First-principles data

hexagonal W3GaC2 (No. 194), at 8 GPa by DFT (PBEsol) -> volume 11.9 Å^3/atom
GdScCu4 (Pnnm) by SevenNet-l3i5 (machine-learned potential) -> volume 16.9 Å^3/atom
orthorhombic V2Cu3Pd3 (No. 69) by HSE06 hybrid DFT -> volume 14.3 Å^3/atom
Ag12CuIn3 (P4/mmm), -2.4% uniaxial strain along [110] by PET-OMAD-S (machine-learned potential) -> volume 17.0 Å^3/atom
cubic Xe (No. 225) by rVV10 -> volume 54.4 Å^3/atom
CsIBr6 (C2/m) by WC -> volume 39.6 Å^3/atom
monoclinic Cu2CdGeSeS3 (No. 8), Cm order with 50% unlike pairs by MACE-MPA-0 (machine-learned potential) -> volume 21.2 Å^3/atom
cubic Ba2SrScO6 (No. 225), at 6 GPa by r2SCAN meta-GGA -> volume 15.8 Å^3/atom